Computed values

With LDA on r²SCAN geometries, we obtain for glide on (0001) with slip vector 1/3[-1100] in silicon carbide (No. 186) (4H polytype, in the glide set, under 3% tensile strain along the plane's normal, counting the work against that constant stress) (remark: not checked against measurements) a unstable stacking fault energy (relaxed only along the normal) of 2893 mJ/m² and a fault energy after the whole slip (relaxed only along the normal) of 17.1 mJ/m².